Calculated properties

r2SCAN+rVV10 predicts that a C atom (in C13H17O4Zr; bonded to 3 H and O) of the adsorbed product of the step O-Zr(MeCp)2(OMe)* + O3 → O-Zr(MeCp)(OMe)(MeCpO3)* (earlier: Zr(MeCp)2Me(OMe) binds at O-H and loses Me as CH4) on hydroxylated α-cristobalite SiO2(101) (single silanols, 4.9 OH/nm²) (areal coverage of 0.61 per square nanometer) (remark: the product may have lower forms) has a C–H bond length of 1.09 Å, a C–O bond length of 1.43 Å and a vertical distance above the highest heavy atom of the adsorbate-free surface of 2.3 Å.

DFT-HSE06 predicts that H at an interstitial site in amorphous In-Sb oxide (In:Sb = 5:1 at. ratio) (mean of 5 sites, hydroxyl O bonded to 1 In + 1 Sb, E_F = E_CBM, relative to ½H2) (remark: a learned potential made the glass; not checked against measurements) has an E^f (q = +1) of -1.29 eV.

DFT-r2SCAN gives interstitial O in zinc-blende ZnS [F-43m] an oxygen Bader net charge at a total defect charge of +1 of -1.21 e, an oxygen Bader net charge at a total defect charge of 0 of -1.24 e and an oxygen Bader net charge at a total defect charge of -2 of -1.29 e.

optB88-vdW//rev-vdW-DF2 gives dissociation of adsorbed SiI3CH3 into adsorbed CH3 and SiI3 on Si/Ti-terminated C54-TiSi2(131) (axis setting a < b < c) (remark: the same calculation in rev-vdW-DF2 missed its lab check; it probably has a faster way to split; only an estimate, as no saddle converged) a transition-state energy referenced to the vapor-phase reactant of -2.06 eV.

DFT-HSE06 predicts that N on O's site in HfSiO4 [I41/amd] (net spin 1 μB at charge +4 and 2 μB at charge +3) (remark: it has rearranged away from the named sites; the same atoms are lower as another defect; one charge is never the lowest (negative U); the spin is unsure) has an ε(+4/+3) − E_v of 2.87 eV and an E_c − ε(+4/+3) of 4.37 eV.

ωB97M-V//r2SCAN+rVV10 gives the reaction Ba(OCH3)* + F* → Ba vacancy + BaF(OCH3)(g) at a top Ba atom (originally bonded to 7 F) on BaF2(111) (periodic surface cell, 1.48 nm² in area) (remark: not checked against measurements) a desorption energy of the volatile etch product of 6.04 eV.

DD-PBE0 on HSE06 geometries predicts that H at an interstitial site paired with Ga on the Si site (H(i)–Ga(Si)) in zinc-blende Si0.5Ge0.5 (an ordered alloy, charge -1, spin 1/2, about Cs symmetry, nucleus: Si with 4 Ge at 2.39 to 2.40 Å, 8.23 Å from the atom with the most spin, mean of 2 alike) (remark: this charge is never the stable one; probably depends on the cell's size) has a Voronoi spin population of the atom of 0.015 electrons.

transition-state theory on PBEsol with r2SCAN+rVV10's prefactor gives a single aluminum atom on the (100) face of tungsten (remark: the same calculation in r2SCAN+rVV10 missed its lab check on barriers) a single-path hopping rate in the most favorable direction at 25 °C of 2.3e-11 s⁻¹, a single-path hopping rate in the most favorable direction at 100 °C of 1.2e-06 s⁻¹, a single-path hopping rate in the most favorable direction at 250 °C of 0.31 s⁻¹ and a single-path hopping rate in the most favorable direction at 400 °C of 310 s⁻¹.

binary-encounter-Bethe (BEB) theory on G0W0 levels//ωB97X-D3(BJ) gives gaseous Ti(NHtBu)(OMe)3 (name: (tert-butylamido)trimethoxotitanium) (remark: not checked against measurements) a 10 eV total electron ionisation (EI) cross-section of 0.223 Å², a 12 eV total electron ionisation (EI) cross-section of 1.31 Å², a 15 eV total electron ionisation (EI) cross-section of 4.30 Å², a 20 eV total electron ionisation (EI) cross-section of 11.5 Å², a 30 eV total electron ionisation (EI) cross-section of 22.0 Å² and a 50 eV total electron ionisation (EI) cross-section of 30.9 Å².

PBEsol on r2SCAN geometries predicts that vacancy-mediated migration of In in W2C [P-31m] (occupying the W lattice site, associated with a missing W atom) (remark: the same calculation in r2SCAN missed its lab check) has a diffusion activation energy at constant vacancy concentration of 2.88 eV.

rev-vdW-DF2 predicts that the reaction HfH(cyclo[CCHCHCHCH])Cl* → HfHCl* + cyclo[CCHCHCHCH]* on Hf/N-terminated HfN(100) (remark: this method missed its lab check; DFT didn't follow the whole path) has an activation energy from the adsorbed reactant of 2.12 eV.

PBE0-D3(BJ)/SMD//B3LYP-D4 predicts that the aqueous cleavage of the Si-Ge bond of Si(OH)2-Ge on an edge of a ten-atom cage cut from silicon and capped with H, as on a (100) face, with Si elsewhere (a cluster model of SiGe) by F⁻ (explicit solvation by 3 further H2O, 1 mol dm⁻³ etchant, by an associative mechanism) (remark: this method missed its lab check; ωB97M-V's barriers for Ge and SiGe are far above those from measured etch rates) has an activation free energy at 25 °C (largest rise from the reactants or any earlier minimum) of 41.9 kJ/mol and a log10 of the per-bond transition state theory rate in s⁻¹ at 25 °C in 1 M etchant of 5.5.

PBEsol on HSE06 geometries predicts that interstitial H (charge -1; 1.0 Å into the amorphous SiO2 from the interface; nearest its centre are H at 0.0 Å, Si at 1.5 Å and O at 2.5 Å) in a stack of SiO2/Si0.5Ge0.5(001) strained to Si (remark: atoms' shifts narrowly missed their lab check; one small model of the interface; the alloy is an ordered stand-in; includes a wider rearrangement of the stack; atoms move off their sites) has a defect-induced initial-state ΔE_B(Si 2p) for one atom at a distance of 1.5 Å from the defect center of -0.62 eV, an initial-state ΔBE(O 1s) due to the defect (single atom, lower ΔBE of 2 site types 2.5 Å from defect center) of -0.36 eV, an initial-state O 1s BE shift due to the defect for the atom with the higher of 2 distinct values 2.5 Å from its center of -0.29 eV, a defect-induced initial-state ΔE_B(O 1s) for one atom at a distance of 2.6 Å from the defect center of -0.23 eV, a defect-induced initial-state ΔE_B(O 1s) for one atom at a distance of 2.9 Å from the defect center of -0.13 eV and a defect-induced initial-state ΔE_B(Si 2p) for one atom at a distance of 3.0 Å from the defect center of -0.45 eV.

transition-state theory with Eckart tunneling on PW6B95-D3(BJ)//ωB97X-D3(BJ) predicts that the protonolysis channel of the gas-phase In(CH3)3 + (CH3)3CNH2 reaction leading to In((CH3)3CNH)(CH3)2 + CH4 (remark: the same calculation in ωB97M-V missed its lab check on rates) has a log10 of the high-pressure-limit rate constant (cm³ molecule⁻¹ s⁻¹) at 100 °C of -24.4, a log10 of the high-pressure-limit rate constant (cm³ molecule⁻¹ s⁻¹) at 200 °C of -22.7, a log10 of the high-pressure-limit rate constant (cm³ molecule⁻¹ s⁻¹) at 300 °C of -21.5 and a log10 of the high-pressure-limit rate constant (cm³ molecule⁻¹ s⁻¹) at 400 °C of -20.6.

B3LYP-D4/C-PCM gives the third transition state in the aqueous oxidation of the Ge-Ge bond of GeH(OH)2-GeH3 (a cluster model of germanium) by H2O2 with HF (3 further explicit waters, etchant at 1 mol/L, its parts already together, multistep oxidation; at this point: Ge-O forms, Ge-Ge breaks, O-O breaks and 2 H transfers) a length of the Ge–Ge bond to the leaving group of 2.573 Å and a magnitude of the imaginary frequency ν‡ of 460 cm^-1.

DFT-PBEsol gives (Si, Ti):ZrO2, antipolar orthorhombic Pbca, Si/(all cations) = 6.25%, Ti/(all cations) = 6.25% (relaxed lattice parameters and positions (zero stress), one Zr28Si2Ti2O64 SQS, no configurational averaging) (remark: not checked against measurements) a computed band gap (counting any defect levels) of 2.89 eV.